## LiSiB in P-6m2
r2SCAN results
mass per unit volume: 2.41 g/cc
energy relative to the most stable decomposition products: 170 meV per atom
atomisation energy per atom: 4.19 eV/atom

## PaV2Si2C in P4/mmm, (001) surface plane
RPBE results
ΔE_O (RPBE): -2.01 eV